| compound | case | theory | remark | ²⁷Al quadrupolar coupling constant [MHz] | site spin magnetisation (Voronoi-cell integration) [electrons] |
|---|---|---|---|---|---|
| corundum (aluminum oxide) | Ge atom occupying an Al lattice site, charge 0, spin 1/2, about C3 symmetry, nucleus: Al with 6 O at 1.84 to 1.99 Å, 3.46 Å from the atom with the most spin, mean of 3 alike | DD-PBE0 on HSE06 geometries | this charge is never the stable one | -3.23 | 0.002 |